Simulation summary

At the PBEsol on HSE06 geometries level, an oxygen–hafnium divacancy in hafnon (HfSiO4) (charge -3, spin 1/2, about Cs symmetry, nucleus: O with 1 Si at 1.63 Å and 2 Hf at 2.12 to 2.29 Å, 3.31 Å from the atom with the most spin, mean of 2 alike) shows a ¹⁷O isotropic hyperfine coupling constant of -2.45 MHz, a ¹⁷O anisotropic HFCC A_aniso (A∥ = A_iso + 2A_aniso) of -1.30 MHz and a local spin population from Voronoi analysis of 0.016 electrons.
At the optB88-vdW//rev-vdW-DF2 level, the reaction HCN(a) → CN(a) + H(a) on PtSi(011), Si termination, b < a < c axis convention (remark: the same calculation in rev-vdW-DF2 missed its lab check; the saddle is mainly another motion than the bond's breaking) shows a forward activation barrier from the adsorbed reactant of 0.79 eV and a transition-state energy relative to the gas-phase reactant of -0.35 eV.
At the ωB97M-V//ωB97X-D3(BJ) level, the gas-phase silylation Si(CH3)3(N(CH3)2) + SiH4 → CH3N(CH3)Si(CH3)2SiH3 + CH4 shows an Eckart tunnelling factor κ at 100 °C for the highest TS of 2.1, an Eckart tunnelling factor κ at 200 °C for the highest TS of 1.6, an Eckart tunnelling factor κ at 300 °C for the highest TS of 1.3 and an Eckart tunnelling factor κ at 400 °C for the highest TS of 1.2.
At the r2SCAN on HSE06 geometries level, the complex formed by a N vacancy defect and C substituting for N in wurtzite AlN [P63mc] (charge +3, spin 1/2, about Cs symmetry, nucleus: N with 4 Al at 1.80 to 1.92 Å, 3.1 Å from the atom with the most spin, mean of 2 alike) shows an e²Qq/h (¹⁴N) of -0.43 MHz and a local spin population from Voronoi analysis of 0.015 electrons.
According to DFT-HSE06, interstitial H near the interface of Si3N4 on the polar faces of Al0.25Ga0.75N (3.6 Å into the Al0.25Ga0.75N from interface 1, the metal face, (0001), of Al0.25Ga0.75N against Si3N4, bonded to 1 N at charge +1, bonded to 1 Al + 2 Ga at charge -1) (remark: one site in one model) has a net spin magnetic moment in charge state +1 of 0.00 Bohr magnetons, a closest-neighbor bond length of the H atom, to N, charge state +1 of 1.011 Å and an intrinsic atomic orbital (IAO) partial charge of H in charge state +1 of 0.25 e.
At the DFT-r2SCAN level, an O atom (bonded to 1 Ga and 2 Zn at 1.81 to 2.04 Å) in InGaZnO4 quenched into the amorphous state at 3 K ps⁻¹ (defect-free quenched configuration #5) (remark: such values missed their lab check; a learned potential made the glass) shows an oxygen-17 quadrupolar coupling C_Q of 4.36 MHz and an EFG tensor asymmetry of 0.25.
At the optB88-vdW//rev-vdW-DF2 level, a layer of NO adsorbed on the silicon/titanium-terminated (131) face of TiSi2 in the C54 structure (indexed with a < b < c) (simulation cell of 1.11 nm² in the surface plane) (remark: not checked against measurements; the surface itself rearranges; at best metastable in rev-vdW-DF2) shows a mean energy of adsorption per adsorbed species at 7.2 nm⁻² (more negative = stronger binding, zero = unbound) of -2.80 eV and a mean energy of adsorption per adsorbed species at 8.1 nm⁻² (more negative = stronger binding, zero = unbound) of -2.66 eV.
At the one-shot HSE06 on r2SCAN+rVV10 orbitals and geometries level, a freestanding HfO2 membrane with (001) faces and 6 cation layers, derived from the polar oIII polymorph (Pca2_1) (1×2 slab, polar direction c, coverage of 2 OH⁻ (positive face) and 2 H⁺ (negative face) per 52 Å² cell, 1 substitutional Ce per cell on the Hf sublattice in the negative face's first cation plane) (remark: not checked against measurements; sensitive to the arrangement of H; the k-mesh can miss a band edge) shows an ionization potential (IP) on the positive-polarization side of 7.59 eV, an ionization energy (IE) at the face with negative polarization charge of 7.05 eV, an electron affinity (positive polarization face) of 2.91 eV, an electron affinity (negative polarization face) of 2.37 eV and a calculated energy gap (counting any surface states) of 4.7 eV.